First-principles data

Nb4BaO6 (P4/mmm), neutral O vacancy
functional: r²SCAN
ΔM_tot per vacancy: 0.00 Bohr magnetons

VIn3O6 (Ia-3)
functional: HSE06
calculated minimum direct band gap: 2.23 eV

NiCr2S4 (C2/m)
functional: HSE06
calculated E_gap: 1.59 eV

Co2Nb3Si(1 1 0) slab (Fd-3m)
functional: the study of adsorption in BEEF-vdW (on RPBE's structures)
BEEF-vdW ensemble uncertainty in the H adsorption energy: 0.06 eV